Formula & Space group & Method & Cross-section at the first peak of the O K edge by the Bethe-Salpeter equation [Mb] \\
\hline
Ca₂(O₂)F₂ & C2/c, monoclinic & the Bethe-Salpeter equation for an X-ray absorption spectrum (on r2SCAN's bands) & 5.41 \\
C₂O₂F₆ & C2, monoclinic & the Bethe-Salpeter equation for an X-ray absorption spectrum (on r2SCAN's bands) & 6.06 \\
(NO)(BF4) & Pnma & the Bethe-Salpeter equation for an X-ray absorption spectrum (on r2SCAN's bands) & 9.52 \\
B₃O₃F₃ & R3̄c, rhombohedral & the Bethe-Salpeter equation for an X-ray absorption spectrum (on r2SCAN's bands) & 3.00 \\
(NO)(B₂F₇) & P1, triclinic & the Bethe-Salpeter equation for an X-ray absorption spectrum (on r2SCAN's bands) & 10.11 \\
Ag₂NOF₇ & P1, triclinic & the Bethe-Salpeter equation for an X-ray absorption spectrum (on r2SCAN's bands) & 8.81 \\
(NO₂)B₂F₇ & C2, monoclinic & the Bethe-Salpeter equation for an X-ray absorption spectrum (on r2SCAN's bands) & 7.75 \\